DFT results

According to r2SCAN, TaWMo4 in Cmme (2 + 2 superlattice) has an average bond length from Ta to its 8 closest atoms of 2.774 Å.